Calculated properties

AuBaSbTe₃ (No. 11), (0 1 0) surface plane, film thickness 6.7 Å
functional: HSEsol
ionization potential: 4.65 eV